Computed values

P21 HfZrO4(001) on Fm-3m TaC(100) by r2SCAN+rVV10 (remark: this method missed its lab check) -> static permittivity of the film's bulk crystal along the normal 19.9, electronic permittivity of the film's bulk crystal along the normal 4.82
trigonal Si3N4(10-10) grown on WC(10-11) by r2SCAN+rVV10 (remark: this method missed its lab check) -> static permittivity of the film's bulk crystal along the normal 7.84, electronic permittivity of the film's bulk crystal along the normal 4.07
ferroelectric orthorhombic HfO2(210) grown on Ti(0001) by r2SCAN+rVV10 (remark: this method missed its lab check) -> static permittivity of the film's bulk crystal along the normal 19.4, electronic permittivity of the film's bulk crystal along the normal 4.71
P42/nmc HfO2(101) on monolayer MoTe2 by r2SCAN+rVV10 (remark: this method missed its lab check) -> static permittivity of the film's bulk crystal along the normal 66.3, electronic permittivity of the film's bulk crystal along the normal 4.78
AlF3(01-12) grown on TaC(100) by r2SCAN+rVV10 (remark: this method missed its lab check) -> static permittivity of the film's bulk crystal along the normal 4.84, electronic permittivity of the film's bulk crystal along the normal 1.98
SiO2(100) [I-42d] grown on Al(100) by r2SCAN+rVV10 (remark: this method missed its lab check) -> static permittivity of the film's bulk crystal along the normal 3.75, electronic permittivity of the film's bulk crystal along the normal 2.20
hexagonal BN(0001) grown on TiAl(101) by r2SCAN+rVV10 (remark: this method missed its lab check) -> static permittivity of the film's bulk crystal along the normal 3.34, electronic permittivity of the film's bulk crystal along the normal 2.77
TeO2(110) grown on CoSi2(111), which rearranged by r2SCAN+rVV10 (remark: this method missed its lab check) -> static permittivity of the film's bulk crystal along the normal 21.1, electronic permittivity of the film's bulk crystal along the normal 5.02
BaZrO3(110) grown on NiAl(110) by r2SCAN+rVV10 (remark: this method missed its lab check) -> static permittivity of the film's bulk crystal along the normal 50.1, electronic permittivity of the film's bulk crystal along the normal 4.51
R-3c Al2O3(0001) on Pm-3m RuAl(111) by r2SCAN+rVV10 (remark: this method missed its lab check) -> static permittivity of the film's bulk crystal along the normal 11.2, electronic permittivity of the film's bulk crystal along the normal 3.08
La2Zr2O7(110) grown on bcc W(110) by r2SCAN+rVV10 (remark: this method missed its lab check) -> static permittivity of the film's bulk crystal along the normal 28.1, electronic permittivity of the film's bulk crystal along the normal 4.48
Zr3GeO8(001) grown on Nb(100) by r2SCAN+rVV10 (remark: this method missed its lab check) -> static permittivity of the film's bulk crystal along the normal 15.7, electronic permittivity of the film's bulk crystal along the normal 4.56
tetragonal ZrO2(101) grown on Ir(111) by r2SCAN+rVV10 (remark: this method missed its lab check) -> static permittivity of the film's bulk crystal along the normal 49.9, electronic permittivity of the film's bulk crystal along the normal 5.11
Mg(OH)2(0001) grown on RuAl(110) by r2SCAN+rVV10 (remark: this method missed its lab check) -> static permittivity of the film's bulk crystal along the normal 4.10, electronic permittivity of the film's bulk crystal along the normal 2.56
P63/mmc BN(0001) on P63/mmc Ti(0001) by r2SCAN+rVV10 (remark: this method missed its lab check) -> static permittivity of the film's bulk crystal along the normal 3.34, electronic permittivity of the film's bulk crystal along the normal 2.77
Y2SiO5(20-1) grown on CoSi2(111) by r2SCAN+rVV10 (remark: this method missed its lab check) -> static permittivity of the film's bulk crystal along the normal 10.8, electronic permittivity of the film's bulk crystal along the normal 3.33
SrF2(111) grown on WC(10-10) by r2SCAN+rVV10 (remark: this method missed its lab check) -> static permittivity of the film's bulk crystal along the normal 6.49, electronic permittivity of the film's bulk crystal along the normal 2.18
P4/nmm LaOF(001) on Fm-3m Au(100) by r2SCAN+rVV10 (remark: this method missed its lab check) -> static permittivity of the film's bulk crystal along the normal 10.7, electronic permittivity of the film's bulk crystal along the normal 3.15
AlF3(10-14) grown on Al(110) by r2SCAN+rVV10 (remark: this method missed its lab check) -> static permittivity of the film's bulk crystal along the normal 4.94, electronic permittivity of the film's bulk crystal along the normal 1.98
P21 HfZrO4(001) on Im-3m Nb(100) by r2SCAN+rVV10 (remark: this method missed its lab check) -> static permittivity of the film's bulk crystal along the normal 19.9, electronic permittivity of the film's bulk crystal along the normal 4.82
LaOBr(001) grown on FeCo(110) by r2SCAN+rVV10 (remark: this method missed its lab check) -> static permittivity of the film's bulk crystal along the normal 11.1, electronic permittivity of the film's bulk crystal along the normal 4.27
cubic ZrO2(111) (distorted by relaxation) grown on Pt(111), which rearranged by r2SCAN+rVV10 (remark: this method missed its lab check) -> static permittivity of the film's bulk crystal along the normal 37.8, electronic permittivity of the film's bulk crystal along the normal 5.33
trigonal La2O3(0001) grown on bcc W(111) by r2SCAN+rVV10 (remark: this method missed its lab check) -> static permittivity of the film's bulk crystal along the normal 24.9, electronic permittivity of the film's bulk crystal along the normal 4.42
SiO2(001) [P4_12_12] grown on bcc W(100) by r2SCAN+rVV10 (remark: this method missed its lab check) -> static permittivity of the film's bulk crystal along the normal 3.85, electronic permittivity of the film's bulk crystal along the normal 2.24
AlGaN2(010) grown on ZrN(100) by r2SCAN+rVV10 (remark: this method missed its lab check) -> static permittivity of the film's bulk crystal along the normal 8.62, electronic permittivity of the film's bulk crystal along the normal 4.74
c-BN(110) grown on Au(110) by r2SCAN+rVV10 (remark: this method missed its lab check) -> static permittivity of the film's bulk crystal along the normal 6.94, electronic permittivity of the film's bulk crystal along the normal 4.47
trigonal La2O3(0001) grown on WSi2(110) by r2SCAN+rVV10 (remark: this method missed its lab check) -> static permittivity of the film's bulk crystal along the normal 24.9, electronic permittivity of the film's bulk crystal along the normal 4.42
monoclinic HfO2(10-1) grown on Fe(110) by r2SCAN+rVV10 (remark: this method missed its lab check) -> static permittivity of the film's bulk crystal along the normal 16.1, electronic permittivity of the film's bulk crystal along the normal 4.43
tetragonal HfO2(001) (distorted by relaxation) grown on HfN(100) by r2SCAN+rVV10 (remark: this method missed its lab check) -> static permittivity of the film's bulk crystal along the normal 16.9, electronic permittivity of the film's bulk crystal along the normal 4.48
cubic HfO2(111) (distorted by relaxation) grown on Mo2N(001) by r2SCAN+rVV10 (remark: this method missed its lab check) -> static permittivity of the film's bulk crystal along the normal 31.9, electronic permittivity of the film's bulk crystal along the normal 4.93
monoclinic HfO2(10-1) grown on Pt(100) by r2SCAN+rVV10 (remark: this method missed its lab check) -> static permittivity of the film's bulk crystal along the normal 16.1, electronic permittivity of the film's bulk crystal along the normal 4.43
PbZrO3(001) (distorted by relaxation) grown on TiC(100) by r2SCAN+rVV10 (remark: this method missed its lab check) -> static permittivity of the film's bulk crystal along the normal 89.1, electronic permittivity of the film's bulk crystal along the normal 5.72